DFT results

| Formula | Case | Method | Remark | Log10 of the net rate per site in s⁻¹, ignoring competing reactions (150 °C) | Log10 of the net rate per site in s⁻¹, ignoring competing reactions (250 °C) | Log10 of the net rate per site in s⁻¹, ignoring competing reactions (350 °C) | Log10 of the net rate per site in s⁻¹, ignoring competing reactions (450 °C) |
|---|---|---|---|---|---|---|---|
| methylated a-SiO2 (SiOCH model) with 2.8 Si-CH3 and 1.4 OH per nm² | reaction O-H* + Si3H8 → O-SiH2(SiH3)* + SiH4, surface cell area 1.45 nm², p = 10 Pa | transition-state theory on rev-vdW-DF2//r²SCAN+rVV10 | this method missed its lab check on sticking probabilities; one patch of a glass that a learned potential made; the slab may have a lower form; with estimated vibrations | -15.4 | -12.5 | -10.6 | -9.2 |